Formula, Space group, Method, Remark, Alloy formation enthalpy from the C2 parent compounds Sn₂GeSiO₈ and Ti₂GeSiO₈ [meV per atom]
TiSnGeSiO8, P1, PBEsol, doubtful: the cell and its end members may not have kept one structure, 5.539